DFT results

With r2SCAN molecular dynamics, we obtain for the recoil ejection of Cl from the surface of reconstructed amorphous Al₂O₃ with OH, plus 0.9 HCl per nm² (kick along the outward normal to the Cl atom, which has 1 Cl-Al bond to the surface and lies 0.34 Å below the highest atom, 1.11 nm² cell at 0 K) (remark: not checked against measurements; it probably comes clear as an ion, and the cost of making it neutral is counted; a learned potential made the glass) an estimated asymptotic outward kinetic energy of Cl for an initial recoil energy of 6.255 eV of 0.04 eV.